First-principles data

Formula	Symmetry	Case	Theory	Result
In2Cu2Ni2TiHf	#115	-	DFT-r2SCAN	a-axis lattice constant 4.382 Å; unit-cell edge length c 6.229 Å
IrCoCuAl	-	(110) film, about 8 Å thick, with Ga for the outermost Al	DFT-PBEsol	DOS near EF (about ±0.2 eV) 1.107 states/eV per atom; spin polarisation near the Fermi level -58.86 %; maximum spin magnetic moment on a single atom 1.503 Bohr magnetons
Si3C	#63	(001) surface, 6.6 Å slab	MS-PBEl	work function Φ 4.69 eV
ZrHfCSb	#186	neutral interstitial C, 32-site supercell	v2-sregTM	DOS near EF (about ±0.4 eV) 0.435 states/eV per atom